First-principles data

| Crystal | Symmetry | Theory | Fermi-level density of states g(EF) in the presence of SOC [per eV per atom] |
|---|---|---|---|
| PuNiC2 | Amm2 | r2SCAN | 0.66 |
| AuCu3-type LaTl3 | - | r2SCAN | 0.67 |